InSbS3 (P21/m); AMSET without the carriers' screening of phonons (r2SCAN's bands fitted to HSE06's, with spin-orbit coupling); POP share of the total electron scattering rate at 600 K (pure crystal): 95 %; n-type power factor anisotropy at 600 K (AMSET, best-axis peak over worst-axis value at the same doping): 20.1; n-type PF_max at 600 K (AMSET, best axis): 13.8 μW/(cm K²); electrical conductivity σ calculated with AMSET for 10¹⁹ cm⁻³ electron doping at 600 K: 33 S/cm; electron drift mobility μ computed using AMSET at a carrier density of 10¹⁹ cm⁻³ and 600 K: 21 cm²/(V s)
Li2Tl2GeTe4 (Fmm2, No. 42); AMSET without the carriers' screening of phonons (r2SCAN's bands fitted to HSE06's, with spin-orbit coupling); POP share of the total electron scattering rate at 600 K (pure crystal): 98 %; n-type power factor anisotropy at 600 K (AMSET, best-axis peak over worst-axis value at the same doping): 1.5; n-type PF_max at 600 K (AMSET, best axis): 7.4 μW/(cm K²); electrical conductivity σ calculated with AMSET for 10¹⁹ cm⁻³ electron doping at 600 K: 17 S/cm; electron drift mobility μ computed using AMSET at a carrier density of 10¹⁹ cm⁻³ and 600 K: 11 cm²/(V s)
Ag2CdSiTe4 (I-4), temperature: 600, bands: hse06, carriers: electrons, doping: 19; AMSET without the carriers' screening of phonons (r2SCAN's bands fitted to HSE06's, with spin-orbit coupling); POP share of the total electron scattering rate at 600 K (pure crystal): 90 %; electron POP scattering rate at 600 K (undoped crystal): 37.8 per ps; thermoelectric power from AMSET for 10¹⁹ electrons/cm³ at 600 K: -166 uV/K
CsNaGa2H8 (R-3, No. 148); AMSET without the carriers' screening of phonons (r2SCAN's bands fitted to HSE06's, with spin-orbit coupling); POP share of the total electron scattering rate at 600 K (pure crystal): 98 %; n-type power factor anisotropy at 600 K (AMSET, best-axis peak over worst-axis value at the same doping): 1.1; n-type PF_max at 600 K (AMSET, best axis): 4.2 μW/(cm K²); electrical conductivity σ calculated with AMSET for 10¹⁹ cm⁻³ electron doping at 600 K: 5 S/cm; electron drift mobility μ computed using AMSET at a carrier density of 10¹⁹ cm⁻³ and 600 K: 3 cm²/(V s)
Ag2BeGeO4 (I-4, No. 82); AMSET without the carriers' screening of phonons (r2SCAN's bands fitted to HSE06's, with spin-orbit coupling); POP share of the total electron scattering rate at 600 K (pure crystal): 98 %; n-type power factor anisotropy at 600 K (AMSET, best-axis peak over worst-axis value at the same doping): 1.1; n-type PF_max at 600 K (AMSET, best axis): 2.4 μW/(cm K²); electrical conductivity σ calculated with AMSET for 10¹⁹ cm⁻³ electron doping at 600 K: 28 S/cm; electron drift mobility μ computed using AMSET at a carrier density of 10¹⁹ cm⁻³ and 600 K: 17 cm²/(V s)
BeZnSi2P4 (I-4, No. 82); AMSET without the carriers' screening of phonons (r2SCAN's bands fitted to HSE06's, with spin-orbit coupling); POP share of the total electron scattering rate at 600 K (pure crystal): 86 %; n-type power factor anisotropy at 600 K (AMSET, best-axis peak over worst-axis value at the same doping): 1.2; n-type PF_max at 600 K (AMSET, best axis): 63.1 μW/(cm K²); electrical conductivity σ calculated with AMSET for 10¹⁹ cm⁻³ electron doping at 600 K: 166 S/cm; electron drift mobility μ computed using AMSET at a carrier density of 10¹⁹ cm⁻³ and 600 K: 103 cm²/(V s)
Cd3Se2S (Cc, No. 9); AMSET without the carriers' screening of phonons (r2SCAN's bands fitted to HSE06's, with spin-orbit coupling); POP share of the total electron scattering rate at 600 K (pure crystal): 97 %; n-type power factor anisotropy at 600 K (AMSET, best-axis peak over worst-axis value at the same doping): 1.0; n-type PF_max at 600 K (AMSET, best axis): 3.6 μW/(cm K²); electrical conductivity σ calculated with AMSET for 10¹⁹ cm⁻³ electron doping at 600 K: 157 S/cm; electron drift mobility μ computed using AMSET at a carrier density of 10¹⁹ cm⁻³ and 600 K: 98 cm²/(V s)
LaZn3As3 (Pnma, No. 62); AMSET without the carriers' screening of phonons (r2SCAN's bands fitted to HSE06's, with spin-orbit coupling); POP share of the total electron scattering rate at 600 K (pure crystal): 99 %; n-type power factor anisotropy at 600 K (AMSET, best-axis peak over worst-axis value at the same doping): 4.5; n-type PF_max at 600 K (AMSET, best axis): 17.3 μW/(cm K²); electrical conductivity σ calculated with AMSET for 10¹⁹ cm⁻³ electron doping at 600 K: 90 S/cm; electron drift mobility μ computed using AMSET at a carrier density of 10¹⁹ cm⁻³ and 600 K: 56 cm²/(V s)
CsK(ClO4)2 (R-3m, No. 166); AMSET without the carriers' screening of phonons (r2SCAN's bands fitted to HSE06's, with spin-orbit coupling); POP share of the total electron scattering rate at 600 K (pure crystal): 99 %; n-type power factor anisotropy at 600 K (AMSET, best-axis peak over worst-axis value at the same doping): 1.1; n-type PF_max at 600 K (AMSET, best axis): 0.7 μW/(cm K²); electrical conductivity σ calculated with AMSET for 10¹⁹ cm⁻³ electron doping at 600 K: 4 S/cm; electron drift mobility μ computed using AMSET at a carrier density of 10¹⁹ cm⁻³ and 600 K: 2 cm²/(V s)
MgCdSe2 (P-4m2, No. 115); AMSET without the carriers' screening of phonons (r2SCAN's bands fitted to HSE06's, with spin-orbit coupling); POP share of the total electron scattering rate at 600 K (pure crystal): 97 %; n-type power factor anisotropy at 600 K (AMSET, best-axis peak over worst-axis value at the same doping): 1.1; n-type PF_max at 600 K (AMSET, best axis): 3.3 μW/(cm K²); electrical conductivity σ calculated with AMSET for 10¹⁹ cm⁻³ electron doping at 600 K: 98 S/cm; electron drift mobility μ computed using AMSET at a carrier density of 10¹⁹ cm⁻³ and 600 K: 61 cm²/(V s)
Cu2ZnSiSe2S2 (C2, No. 5); AMSET without the carriers' screening of phonons (r2SCAN's bands fitted to HSE06's, with spin-orbit coupling); POP share of the total electron scattering rate at 600 K (pure crystal): 94 %; n-type power factor anisotropy at 600 K (AMSET, best-axis peak over worst-axis value at the same doping): 1.2; n-type PF_max at 600 K (AMSET, best axis): 6.1 μW/(cm K²); electrical conductivity σ calculated with AMSET for 10¹⁹ cm⁻³ electron doping at 600 K: 149 S/cm; electron drift mobility μ computed using AMSET at a carrier density of 10¹⁹ cm⁻³ and 600 K: 93 cm²/(V s)
Mg2SeS (P-4m2, No. 115); AMSET without the carriers' screening of phonons (r2SCAN's bands fitted to HSE06's, with spin-orbit coupling); POP share of the total electron scattering rate at 600 K (pure crystal): 96 %; n-type power factor anisotropy at 600 K (AMSET, best-axis peak over worst-axis value at the same doping): 1.1; n-type PF_max at 600 K (AMSET, best axis): 3.0 μW/(cm K²); electrical conductivity σ calculated with AMSET for 10¹⁹ cm⁻³ electron doping at 600 K: 52 S/cm; electron drift mobility μ computed using AMSET at a carrier density of 10¹⁹ cm⁻³ and 600 K: 32 cm²/(V s)